Calculated properties

MgZnO2 (space group R-3m)
functional: GGA-PBE
energy per atom referenced to the C2/m structure: 2.68 meV per atom

BiS2 (space group Pa-3)
functional: PBE+D3(BJ)
energy per atom referenced to the C2/m structure: 294.4 meV per atom

cubic TaBiBa₂O₆
functional: SevenNet-l3i5 (machine-learned potential)
energy per atom referenced to the C2/m structure: 15.67 meV per atom

NbTiN₂ (space group P4/mmm, #123)
functional: GGA-PBE
remark: doubtful: it includes the strain energy of another functional's geometry
energy per atom referenced to the C2/m structure: 9.20 meV per atom

rutile titania
functional: LDA+U
energy per atom referenced to the C2/m structure: -53.25 meV per atom

vanadium dioxide (space group Fm3̄m, #225)
functional: PET-OMat-S (machine-learned potential)
energy per atom referenced to the C2/m structure: 187.7 meV per atom

tetrataenite (FeNi)
functional: MACE-MPA-0 (machine-learned potential)
energy per atom referenced to the C2/m structure: -32.26 meV per atom

Ta2O5 (space group Pbam)
functional: GGA-PBEsol
energy per atom referenced to the C2/m structure: -37.59 meV per atom

alpha-gallia
functional: PBE+D4
remark: doubtful: it includes the strain energy of another functional's geometry
energy per atom referenced to the C2/m structure: 8.93 meV per atom

2H-silicon carbide, started as wurtzite
functional: GGA-PBE
remark: doubtful: it includes the strain energy of another functional's geometry
energy per atom referenced to the C2/m structure: -712.0 meV per atom

HZO (space group Cmmm, #65)
functional: MACE-MPA-0 (machine-learned potential)
energy per atom referenced to the C2/m structure: -39.78 meV per atom

LiNbO3-type ZnTiO3 (space group R3c)
functional: MACE-MPA-0 (machine-learned potential)
energy per atom referenced to the C2/m structure: -43.35 meV per atom

rutile niobium dioxide
functional: MACE-MPA-0 (machine-learned potential)
energy per atom referenced to the C2/m structure: -12.89 meV per atom

As2SeTe2 (space group R3m)
functional: r²SCAN+D3(BJ)
remark: doubtful: it includes the strain energy of another functional's geometry
energy per atom referenced to the C2/m structure: -27.25 meV per atom

InLuO₃ (space group P6₃/mmc, #194)
functional: SevenNet-0 (machine-learned potential)
energy per atom referenced to the C2/m structure: -25.34 meV per atom

molybdenum diarsenide (space group C2/m, #12), started as C2
functional: optB88-vdW
remark: doubtful: it includes the strain energy of another functional's geometry
energy per atom referenced to the C2/m structure: 0.05 meV per atom

cubic barium bismuthate (space group Fm3̄m, #225)
functional: LDA
remark: doubtful: it includes the strain energy of another functional's geometry
energy per atom referenced to the C2/m structure: 34.50 meV per atom

ilmenite-type ZnSnO3 (space group R-3)
functional: GGA-PBEsol
energy per atom referenced to the C2/m structure: -18.04 meV per atom

rutile hafnium dioxide
functional: SCAN
remark: doubtful: it includes the strain energy of another functional's geometry
energy per atom referenced to the C2/m structure: -35.47 meV per atom

ferroelectric LiNbO3 (space group R3c), started as R3c
functional: WC
remark: doubtful: it includes the strain energy of another functional's geometry
energy per atom referenced to the C2/m structure: -47.13 meV per atom

CaIrO3-type magnesium metagermanate
functional: optB88-vdW
energy per atom referenced to the C2/m structure: 4.76 meV per atom

cubic perovskite SRO
functional: SevenNet-l3i5 (machine-learned potential)
remark: not the ground state
energy per atom referenced to the C2/m structure: 2.91 meV per atom

ZnMg₃O₄ (space group P4/mmm, #123)
functional: rigid-ion Morse (force field)
energy per atom referenced to the C2/m structure: 0.81 meV per atom

CuAu-ordered AlGaN₂ (space group P4̄m2, #115)
functional: SCAN
remark: doubtful: it includes the strain energy of another functional's geometry
energy per atom referenced to the C2/m structure: -186.6 meV per atom

aluminium oxide (space group R3̄, #148)
functional: PET-MAD-S 1.6 (machine-learned potential)
energy per atom referenced to the C2/m structure: 56.96 meV per atom

Sr2InTaO6 (space group I4/m)
functional: MACE-MPA-0 (machine-learned potential)
energy per atom referenced to the C2/m structure: 4.45 meV per atom

tungsten diphosphide (space group Pa3̄, #205)
functional: r²SCAN+rVV10
remark: doubtful: it includes the strain energy of another functional's geometry
energy per atom referenced to the C2/m structure: 781.6 meV per atom

Sb₂SeTe₂ (space group R3m, #160)
functional: r²SCAN+rVV10
remark: doubtful: it includes the strain energy of another functional's geometry
energy per atom referenced to the C2/m structure: -15.90 meV per atom

TiO (space group Pm-3m)
functional: GGA-PBE
remark: doubtful: it includes the strain energy of another functional's geometry
energy per atom referenced to the C2/m structure: 84.64 meV per atom